{"compound": "wurtzite GaSb", "method": "SevenNet-l3i5+D3(BJ) (machine-learned potential)", "wavenumber of the lowest-lying optical phonon at the Brillouin zone centre (negative if imaginary) [cm⁻¹]": 40.22}
{"compound": "CdCuF₃", "space_group": "P2/m", "method": "PET-MAD-S 1.6 (machine-learned potential)", "wavenumber of the lowest-lying optical phonon at the Brillouin zone centre (negative if imaginary) [cm⁻¹]": 40.31}